First-principles data

HSE predicts that Fe incorporated on the Ru sublattice (Fe(Ru)) in Co1 Ru2 Sc3 [C2/m] (on 1 of 8 sublattice sites) has a spin polarisation near the Fermi level of -24.19 % and a highest spin moment of any atom of 3.319 Bohr magnetons.
HISS gives As2 Cd2 K1 Rb1 [P3̄m1] a computed energy band gap of 0.70 eV.
optB88-vdW gives the neutral W vacancy (Vac(W)) in V3 W1 [P4/mmm] (supercell of 32 atoms, under tungsten-rich conditions) (remark: doubtful: it includes the strain energy of another functional's geometry) a defect formation energy of 2.92 eV.
r2SCAN+D4 predicts that Al3 In2 P3 Sb2 [R3m] (remark: doubtful: the gap is so narrow that the bands may be crossed or inverted) has a computed min. direct gap of 0.050 eV.
HSE gives Ag incorporated on the Cu sublattice (Ag(Cu)) in Cu2 Mg1 S4 Si1 [Pmn2₁] (doped with 12.5% silver) a computed widest DOS gap near the Fermi level E_F of 2.998 eV and a computed energy gap between occupied and unoccupied states of 2.998 eV. Measurements on undoped Cu2 Mg1 S4 Si1 (orthorhombic, Pmn21) find a band gap of 3.2 eV.
vdW-DF2 predicts that a neutral B interstitial defect (Bᵢ) in Al1 O1 Sc3 [Pm3̄m] (40 atoms/cell) has a DOS near E_F (about ±0.4 eV) of 0.636 states/eV per atom.
r²SCAN gives the (10-11) surface of Ta7Fe6 [R-3m] (4.2 Å film) (remark: doubtful) a work function φ of 4.09 eV.
GGA-PBEsol predicts that a neutral Te-on-Sn antisite in SnSTe [I41md] (24-atom cell, from the pure elements) (remark: doubtful: this method may have relaxed the cell to another structure than the given one) has a defect formation energy of 0.96 eV.
HSE gives Ge1 Hf2 N1 [P6₃/mmc] a DOS near E_F (about ±0.4 eV) of 0.318 states/eV per atom.
PET-OMat-S (machine-learned potential) gives As3 Ga6 P2 Sb1 [Pmm2] a formation enthalpy of -0.31 eV atom⁻¹.
r²SCAN gives P3 Pd4 Sr2 (100) [I4̄m2] (8.4 Å thin film) a surface energy σ of 1.19 J m-2.
HSE predicts that a neutral O vacancy (site 1 of 5) in NbTi5O12 [C2/m] (36-atom cell) has a DOS near E_F (about ±0.4 eV) of 0.166 states/eV per atom.
GGA-PBEsol gives Al3 Hf1 Pd4 (112̄0) [R3̄m] (8.8 Å thin film) a computed energy band gap of 0.00 eV.
r2SCAN+SOC predicts that Pd2 Pt3 (110) [I4/mmm] (3.9 Å thin film) has a surface energy σ of 1.98 J m-2.
r²SCAN gives the (010) surface of La6NO5 [C2/m] (16.3 Å film) a work function φ of 2.82 eV.
PET-MAD-S 1.6 (machine-learned potential) gives Sb1 Zn2 Zr1 [I4̄m2] a G_H of 58.25 GPa, a polycrystalline Young's modulus (Hill) of 144.8 GPa, an elastic tensor component C11 of 150.0 GPa, an elastic tensor component C12 of 79.96 GPa, an elastic tensor component C13 of 50.79 GPa and an elastic tensor component C33 of 183.0 GPa.